First-principles data

La3Ni2B2N3 in I4/mmm by GGA-PBE => net spin moment 0.0 μB per atom
cesium nickel iron oxide (Cs₂NiFeO₄) in I4̄ by r2SCAN+rVV10 => net spin moment 0.2 μB per atom
Ni-Pd-Pt compound NiPdPt in Pmmm by GGA-PBE => net spin moment 0.5 μB per atom
vanadium oxide (VO) in R3m by r2SCAN+U => net spin moment 0.0 μB per atom